Simulation summary

When monoclinic (P21/c) HfO2 with Y on 12.5% and Ti on 6.25% of cation sites and compensating vacancies on 3.12% of O sites (no applied stress, one SQS realization with cell contents Hf26Y4Ti2O62) is calculated with DFT-r2SCAN (remark: not checked against measurements), the shortest lattice parameter of the pseudocubic cell is 5.161 Å, the median of the three pseudocubic lattice parameters is 5.205 Å and the longest edge of the pseudocubic cell is 5.297 Å.